Relaxed structures from a DFT study of the gas-phase ligand exchange TiHI3 + BH3 → TiH2I2 + BH2I

They can include metastable forms and fragments. Learned potentials proposed many of the starting structures.

The reactants' complex (1 B, 4 H, 3 I and 1 Ti atoms, singlet), relaxed in ωB97X-D3(BJ):
9
pbc="F F F"
Ti 0.207 -0.733 0.332
H -0.844 0.109 -1.042
I 1.308 -2.187 -1.39
I -1.851 -1.888 1.183
I 1.799 -0.391 2.239
B -0.315 1.12 -0.509
H 0.911 0.833 -0.537
H -0.612 2.167 -0.983
H -0.603 0.97 0.707

An intermediate (1 B, 4 H, 3 I and 1 Ti atoms, singlet), relaxed in ωB97X-D3(BJ):
9
pbc="F F F"
Ti -0.331 0.747 -0.361
H -0.05 1.22 1.184
I 1.132 2.514 -1.366
I -0.004 -1.551 -1.779
I -2.776 1.289 -0.305
B 0.478 -1.17 0.419
H 0.926 -2.105 0.995
H -0.612 -0.758 0.861
H 1.237 -0.186 0.351
